DFT results

formula & system & functional & remark & C_Q (e²qQ/h) of ²H [MHz] & quadrupolar asymmetry parameter η_Q \\
\hline
low-density non-crystalline InGaZnO₄ (mass density 4.75 g/cm³) & H atom (of a hydroxyl; nearest O at 0.965 and 2.89 Å; its O has In at 2.13 Å (which has 5 O), In at 2.14 Å (6 O)) at interstitial H (charge +1; as a hydroxyl; nearest metals In at 2.6 Å, In at 2.7 Å, Zn at 3.0 Å, Zn at 3.6 Å and Zn at 3.8 Å) & r2SCAN & such values missed their lab check, which had only other elements; a learned potential made the glass & 0.308 & 0.06 \\